First-principles data

[DFT (r2SCAN)] ZnPd₃Sr₂Ge₄ [P4̄m2]: abs. cross section per particle volume (small sphere in water, 400–700 nm) = 31 μm²/μm³, abs. cross section per particle volume (small sphere in water, 700–1350 nm) = 5.3 μm²/μm³
[r2SCAN+rVV10] PbSrRb₂Sb₂ [Ibam]: shortest Pb–Sb distance = 3.25 Å, shortest Sr–Sb distance = 3.29 Å, shortest Rb–Sb distance = 3.70 Å
[r2SCAN+rVV10] SnGe₂Te₂Se [Cmc2₁]: EFG tensor eigenvalue Vzz for Te = -5.29 ×10²¹ V/m², Te quadrupolar asymmetry parameter ηQ = 0.70, EFG tensor eigenvalue Vzz for Se = -6.33 ×10²¹ V/m², Se quadrupolar asymmetry parameter ηQ = 0.86
[r2SCAN shifted to the HSE06 gap] YbTlCs₂F₆ [Fm3̄m]: energy at which direct absorption first reaches 10 per micrometre = 5.34 eV, optical absorption coefficient for vertical transitions at a wavelength of 589 nm = 0.00 per μm, ideal solar conversion efficiency of a 0.5 micron thick PV cell without phonon-assisted absorption = 0.0 %
[DFT (r2SCAN)] Co₄YB [P6/mmm]: interband ε2 at 3 eV = 14, interband ε2 at 5 eV = 6.9
[DFT (r2SCAN)] Sn₈In₆S₁₉ [P1]: energy above the convex hull = 22 meV atom⁻¹, crystal binding energy relative to isolated atoms = 3.52 eV atom⁻¹, volumetric mass density = 4.89 g/cm^3, formation energy with SOC = -0.588 eV atom⁻¹
[DFT (r2SCAN)] Ga₃Ni₂Ca [P6/mmm]: formation energy from the elements = -0.45 eV atom⁻¹
[DFT (r2SCAN)] NbScO₄ [C2/m]: incompressibility = 166 GPa
[DFT (r2SCAN)] Zr3GaN [Cmcm]: DOS at the Fermi level = 0.52 per eV per atom
[r2SCAN+rVV10] C₁₆H₁₆N₂O₂ [P1̄]: ⟨V_Bader⟩(C) = 9.7 Å³, ⟨V_Bader⟩(H) = 5.9 Å³, ⟨V_Bader⟩(O) = 16.6 Å³, ⟨V_Bader⟩(N) = 13.0 Å³
[r2SCAN+U+rVV10] NaTiSnCl6 [C2/c]: ΔE to next VB (same spin) = 0.46 eV
[DFT (r2SCAN)] OsHf₂H₂ [I4/mmm]: H quadrupolar coupling constant CQ (absolute value) = 0.0097 MHz, position of the highest-frequency peak in the hydrogen NQR spectrum = 0.0073 MHz
[DFT (r2SCAN)] Cr₂Zr₂Si₂C [C2/m]: volume dependence of the magnetic moment, ∂ln m/∂ln V = 4.46, inverse volume compressibility = 155 GPa
[DFT (r2SCAN)] NpPN [Cmcm]: EFG tensor eigenvalue Vzz for P = 8.35 ×10²¹ V/m², P quadrupolar asymmetry parameter ηQ = 0.28, EFG tensor eigenvalue Vzz for N = -0.29 ×10²¹ V/m², N quadrupolar asymmetry parameter ηQ = 0.74, N quadrupolar coupling constant CQ (absolute value) = 0.144 MHz, position of the highest-frequency peak in the nitrogen NQR spectrum = 0.135 MHz
[r2SCAN+rVV10] Sn₃Tl₂S₆ [C2/m]: formation energy from the elements = -0.46 eV atom⁻¹
[DFT (r2SCAN)] SnInIrSr [R3m], iridium-193 Mössbauer spectra: isomeric shift of iridium referred to Ir metal = -0.07 mm/s
[DFT (r2SCAN)] Mo₅V₄Ti [P4/mmm]: DOS at the Fermi level = 0.91 per eV per atom
[DFT (r2SCAN)] MnVP [Pnma]: ⟨V_Bader⟩(V) = 9.8 Å³, ⟨V_Bader⟩(Mn) = 10.3 Å³, ⟨V_Bader⟩(P) = 15.8 Å³
[hybrid DFT (HSE06)] SnCa₃H₂ [Cmcm]: computed Eg (direct) = 0.55 eV, computed Eg (with SOC) = 0.51 eV, computed Eg^dir (with SOC) = 0.51 eV
[DFT (r2SCAN)] Pb₃Ca₅ [P6₃/mcm]: ⟨V_Bader⟩(Ca) = 17.3 Å³, ⟨V_Bader⟩(Pb) = 59.6 Å³
[r2SCAN+U] FeMnMg₁₄O₁₆ [Pmmm]: ∂Eg/∂p = 38.0 meV/GPa, computed band-gap deformation potential dE_g/d ln V = -6.30 eV, volume dependence of the magnetic moment, ∂ln m/∂ln V = 0.08, inverse volume compressibility = 166 GPa
[r2SCAN+U] MgMn₂P₂O₈ [C2/c]: energy above the convex hull = 36 meV atom⁻¹, volumetric mass density = 3.56 g/cm^3
[r2SCAN+rVV10] SbHSF₁₀ [P2₁/c]: H quadrupolar coupling constant CQ (absolute value) = 0.259 MHz, position of the highest-frequency peak in the hydrogen NQR spectrum = 0.195 MHz, EFG tensor eigenvalue Vzz for S = -23.1 ×10²¹ V/m², S quadrupolar asymmetry parameter ηQ = 0.01, S quadrupolar coupling constant CQ (absolute value) = 38.7 MHz, position of the highest-frequency peak in the sulfur NQR spectrum = 19.3 MHz
[r2SCAN+rVV10] Cs2NiP2 [Cmcm]: energy above the convex hull = 0.0 meV atom⁻¹, crystal binding energy relative to isolated atoms = 3.32 eV atom⁻¹, volumetric mass density = 4.41 g/cm^3